First-principles data

| compound | symmetry | system | method | remark | result |
|---|---|---|---|---|---|
| clean C54-TiSi2(001) surface | - | 3-hexyne adsorbed, surface cell area 1.57 nm² | r²SCAN+rVV10 | the adsorbed molecule has a nearly broken bond; the slab has a lower form | shortest distance from the molecule's C to the surface's Si 1.88 Å; shortest distance from the molecule's C to the surface's Ti 2.17 Å; elongation of the molecule's most stretched C-C bond on adsorption 22 %; net Bader charge of the adsorbed molecule -2.09 e |
| P21/c-phase ZrO2 with 3.12% of the cation sites taken by Nb and 1.56% of the anion sites taken by N | - | fully relaxed Zr31NbO63N supercell, one special quasi-random structure | r²SCAN+rVV10 | - | mean Bader charge of Nb 2.77 e; mean Bader charge of Zr 2.68 e; mean Bader charge of O -1.34 e; mean Bader charge of N -1.59 e |
| gas-phase dissociative ionization e⁻ + ReO2(OMe) → ReO(OMe) + O⁺ + 2 e⁻ | - | - | CCSD(T)//ωB97X-D3(BJ) | not checked against measurements; a large triples correction | thermochemical threshold energy at 0 K 20.50 eV |
| Al2 O3 | R-3c | corundum prototype, [2-1-13] tensile test, uniaxial stress state | r2SCAN | - | true tensile stress (at 1% tensile strain) 4.21 GPa; true tensile stress (at 2.5% tensile strain) 10.2 GPa; true tensile stress (at 5% tensile strain) 18.8 GPa; true tensile stress (at 7.5% tensile strain) 25.2 GPa; true tensile stress (at 8.8% tensile strain) 26.6 GPa; true tensile stress (at 10% tensile strain) 26.9 GPa |